Calculated properties

Within DD-PBE0 on HSE06 geometries, Ga on Si's site next to Sc on Si's site in 4H-SiC (P63mc) (4H polytype, charge -1, spin 1/2, on the hexagonal site of Si and the quasi-cubic site of Si, about Cs symmetry, nucleus: Si with 4 C at 1.87 to 1.89 Å, 4.51 Å from the atom with the most spin, mean of 2 alike) (remark: the isotropic part lacks core polarization) is found to have a ²⁹Si Fermi contact term of -3.70 MHz and a ²⁹Si dipolar hyperfine coupling T (A∥ = a_iso + 2T) of -1.96 MHz.